r2SCAN gives Ca<sub>3</sub>HfO<sub>5</sub> in P-1 a D<sub>calc</sub> of 5.28 g cm⁻³, an energy relative to competing phases of 61 meV/atom and a cohesive energy per atom of 6.38 eV per atom. r2SCAN gives the (1 0 0) face of Cs<sub>2</sub>AuBi in Cmcm a γ<sub>surf</sub> of 0.14 J/m². PBEsol gives Zr<sub>3</sub>O in Cmc2<sub>1</sub> an incompressibility of 140 GPa. PBEsol gives Ti3Si in P42/n a rigidity modulus of 65 GPa and an elastic modulus of 169 GPa. r2SCAN+rVV10 gives the (3 1 0) face of CsAgMoS<sub>4</sub> in I-4 a γ<sub>surf</sub> of 0.29 J/m². r2SCAN gives NiGe<sub>3</sub> in Pnma a volume per atom of 17.0 A^3/atom. r2SCAN+U predicts that Mg<sub>4</sub>VO<sub>5</sub> in I4/mmm has a volume per atom of 9.5 A^3/atom. r2SCAN predicts that the (111) surface of Ra2Ge in Fm-3m has a γ<sub>surf</sub> of 0.31 J/m². r2SCAN+rVV10 gives Li2Si2O5·10H2O in C2 a rigidity modulus of 22 GPa and an elastic modulus of 54 GPa. r2SCAN gives Ti<sub>3</sub>V<sub>2</sub>MoB<sub>12</sub> in P6/mmm an incompressibility of 282 GPa. r2SCAN gives Ta<sub>5</sub>Re<sub>2</sub>Os<sub>8</sub>Al<sub>5</sub> in P4/mmm a rigidity modulus of 148 GPa and an elastic modulus of 376 GPa. r2SCAN gives Cs2KAs in F-43m an incompressibility of 15 GPa. the RPA on a reaction (on r2SCAN's orbitals) predicts that Sr<sub>5</sub>CaRu<sub>3</sub>H<sub>18</sub> in Imm2 has a RPA decomposition energy per H<sub>2</sub> released of 1.86 eV per molecule. r2SCAN predicts that SrMn<sub>3</sub>HfN<sub>5</sub> in P4/nmm has a formation energy from the elements of -0.98 eV per atom. r2SCAN+U gives ZnCo<sub>2</sub>MnO<sub>4</sub> in Pm a calculated lowest direct bandgap of 0.82 eV. derived from G0W0@HSE06 predicts that Mg<sub>2</sub>CdTe<sub>3</sub> in Cc has a G0W0 correction to the HSE06 band gap of 0.67 eV.